{"formula": "LiHoIn2", "sg": "Fm-3m", "xc": "r²SCAN", "density [g/cm³]": 7.17, "energy above competing phases [meV/atom]": 43, "states at Fermi level [per eV per atom]": 0.28}
{"formula": "GdNi2B6", "sg": "Immm", "xc": "a learned potential, at 300 K with vibrations, on a structure that the potential relaxed and DFT didn't", "volume at 300 K with vibrations by a learned potential [Å³ per atom]": 9.13}